{"formula": "Y2ZrRh3", "sg": "P-3m1", "xc": "PBEsol", "c33 [GPa]": 171.7, "c44 [GPa]": 32.78, "Poisson's ratio (Hill)": 0.382, "polycrystalline longitudinal elastic wave velocity v_l [km s⁻¹]": 4.587, "polycrystalline shear wave velocity [km s⁻¹]": 2.006, "θ_D from the mean sound velocity [K]": 254.3}
{"formula": "Ba2Ag4BiAs3", "sg": "P-4m2", "case": "neutral silver-on-arsenic antisite (4-fold site), 30-atom host supercell, chemical potentials taken from the elemental phases", "xc": "PET-OMat-S (machine-learned potential)", "formation enthalpy [eV]": 0.11}
{"formula": "CsRbHCl(11-20) surface", "sg": "R3m", "case": "9.1 Å thick film", "xc": "LDA", "remark": "doubtful: it includes the strain energy of another functional's geometry", "surface formation energy [J m⁻²]": 0.26}
{"formula": "cubic BAs", "sg": "F-43m", "case": "(110) surface, 22.0 Å film", "xc": "LAK", "ionisation energy [eV]": 5.34}